Crystal & Space group & System & Functional & Result \\
\hline
CrPt$_5$ & P4/mmm, no. 123 & +1% (001) biaxial strain, out-of-plane dimension fixed & PBEsol & DOS within ~0.2 eV of E$_F$ 1.280 states/eV per atom; spin polarization near the Fermi level 5.71 %; orbital moment m$_{orb}$ of the most strongly magnetic element 0.016 μB; total energy per atom referenced to zero strain 5.231 meV atom⁻¹; mean in-plane normal stress in the tension-positive convention 5.949 GPa \\
LaSiBi$_2$ & P4/mmm, no. 123 & - & PET-OMat-S (machine-learned potential) & mean atomic volume 28.1 Å^3/atom \\
La3TiAl2O9 & P-3m1 & at 6 GPa & r2SCAN & mean atomic volume 11.0 Å^3/atom \\
FeCo2Pt5 & Cmmm & - & r2SCAN & DOS within ~0.2 eV of E$_F$ 0.643 states/eV per atom; spin polarization near the Fermi level -42.16 %; largest on-site spin moment 3.423 μB \\